Calculated properties

Mg3Zn5O8 (P3m1), -1% biaxial strain in the (11-20) plane by DFT (PBEsol) => out-of-plane strain ε_⊥ for the (112̄0) orientation 1.108 %
trigonal NbSi₂C₃ (P3m1, no. 156), -3.6% biaxial strain in the (11-20) plane by r2SCAN meta-GGA => out-of-plane strain ε_⊥ for the (112̄0) orientation 2.294 %
rhombohedral MoSn₃S₈ (R3̄m, no. 166), -1.2% biaxial strain in the (11-20) plane by DFT (PBE) => out-of-plane strain ε_⊥ for the (112̄0) orientation 0.785 %
ZrFe6Ge6 (P6/mmm), +1.2% biaxial strain in the (11-20) plane by r2SCAN meta-GGA => out-of-plane strain ε_⊥ for the (112̄0) orientation -0.534 %
trigonal InGa₃Al₂As₆ (P3m1, no. 156), -1% biaxial strain in the (11-20) plane by r2SCAN meta-GGA => out-of-plane strain ε_⊥ for the (112̄0) orientation 0.628 %
NbMoCSi (R3m), -1.2% biaxial strain in the (11-20) plane by r2SCAN meta-GGA => out-of-plane strain ε_⊥ for the (112̄0) orientation 1.565 %
trigonal Cd₃SSeTe (P3m1, no. 156), -3% biaxial strain in the (11-20) plane by DFT (PBEsol) => out-of-plane strain ε_⊥ for the (112̄0) orientation 3.206 %
rhombohedral In₂GaAl₂As₅ (R3m, no. 160), -3% biaxial strain in the (11-20) plane by DFT (PBEsol) => out-of-plane strain ε_⊥ for the (112̄0) orientation 2.286 %
hexagonal Mg₆AlSn (P6̄m2, no. 187), +2.25% biaxial strain in the (11-20) plane by DFT (PBE) => out-of-plane strain ε_⊥ for the (112̄0) orientation -1.612 %
rhombohedral TiSi₃O₈ (R3̄m, no. 166), -2.25% biaxial strain in the (11-20) plane by DFT (PBEsol) => out-of-plane strain ε_⊥ for the (112̄0) orientation 2.478 %
TiO2 (P3221), -1.2% biaxial strain in the (11-20) plane by DFT (PBEsol) => out-of-plane strain ε_⊥ for the (112̄0) orientation -0.608 %
trigonal Mg₃S₂Se (P3̄m1, no. 164), -2% biaxial strain in the (11-20) plane by DFT-LDA => out-of-plane strain ε_⊥ for the (112̄0) orientation 1.224 %
trigonal Sn₄C₃Ge (P3m1, no. 156), -2.4% biaxial strain in the (11-20) plane by rev-vdW-DF2 => out-of-plane strain ε_⊥ for the (112̄0) orientation 2.308 %
wurtzite magnesium telluride, +1% biaxial strain in the (11-20) plane by DFT (PBEsol) => out-of-plane strain ε_⊥ for the (112̄0) orientation -1.046 %
rhombohedral AgCuAl₂ (R3m, no. 160), +2% biaxial strain in the (11-20) plane by DFT (PBE) => out-of-plane strain ε_⊥ for the (112̄0) orientation -1.732 %
LiNbO3-type InFeO3 (R3c), +2% biaxial strain in the (11-20) plane by r2SCAN meta-GGA (remark: not the ground state) => out-of-plane strain ε_⊥ for the (112̄0) orientation -1.671 %
rhombohedral Mn₂CoNiSb₂ (R3m, no. 160), +0.8% biaxial strain in the (11-20) plane by DFT (PBE) => out-of-plane strain ε_⊥ for the (112̄0) orientation -0.681 %
hexagonal ZrBeSi (P6₃/mmc, no. 194), -3% biaxial strain in the (11-20) plane by DFT (PBEsol) => out-of-plane strain ε_⊥ for the (112̄0) orientation 1.313 %
GaN (gallium nitride), +1.6% biaxial strain in the (11-20) plane by DFT (PBEsol) => out-of-plane strain ε_⊥ for the (112̄0) orientation -0.943 %
T2-MgAl₂C₂, -0.8% biaxial strain in the (11-20) plane by DFT (PBEsol) => out-of-plane strain ε_⊥ for the (112̄0) orientation 0.342 %
delta-tungsten mononitride (P6̄m2, no. 187), -1% biaxial strain in the (11-20) plane by DFT (PBEsol) => out-of-plane strain ε_⊥ for the (112̄0) orientation 0.759 %
trigonal NaAg₂Br₂I (P3m1, no. 156), +3% biaxial strain in the (11-20) plane by DFT (PBEsol) => out-of-plane strain ε_⊥ for the (112̄0) orientation -3.159 %
hexagonal Hf₅ZrN₆ (P6̄m2, no. 187), -1.2% biaxial strain in the (11-20) plane by DFT (PBE) => out-of-plane strain ε_⊥ for the (112̄0) orientation 0.639 %
B2NP (P3m1), +2% biaxial strain in the (11-20) plane by DFT (PBE) => out-of-plane strain ε_⊥ for the (112̄0) orientation -0.685 %
hcp copper (P6₃/mmc, no. 194), +3% biaxial strain in the (11-20) plane by DFT (PBEsol) (remark: doubtful) => out-of-plane strain ε_⊥ for the (112̄0) orientation -1.988 %
trigonal Mg₂CdZnO₄ (P3m1, no. 156), +1.2% biaxial strain in the (11-20) plane by DFT (PBE) => out-of-plane strain ε_⊥ for the (112̄0) orientation -1.221 %
trigonal In₃GaN₃As (P3m1, no. 156), +1% biaxial strain in the (11-20) plane by DFT (PBEsol) => out-of-plane strain ε_⊥ for the (112̄0) orientation -1.227 %
hexagonal VNb₅N₆ (P6̄m2, no. 187), -2% biaxial strain in the (11-20) plane by DFT (PBE) => out-of-plane strain ε_⊥ for the (112̄0) orientation 1.321 %
trigonal Ba₂TiVS₆ (P3̄m1, no. 164), +0.75% biaxial strain in the (11-20) plane by DFT-LDA => out-of-plane strain ε_⊥ for the (112̄0) orientation -0.507 %
rhombohedral SnSi₄C₅ (R3m, no. 160), +3.6% biaxial strain in the (11-20) plane by DFT (PBEsol) => out-of-plane strain ε_⊥ for the (112̄0) orientation -1.089 %
trigonal VMoC (P3m1, no. 156), +0.5% biaxial strain in the (11-20) plane by DFT (PBE) => out-of-plane strain ε_⊥ for the (112̄0) orientation -0.253 %
trigonal GeSi₃C₃Sn (P3m1, no. 156), +2.4% biaxial strain in the (11-20) plane by DFT (PBE) => out-of-plane strain ε_⊥ for the (112̄0) orientation -1.165 %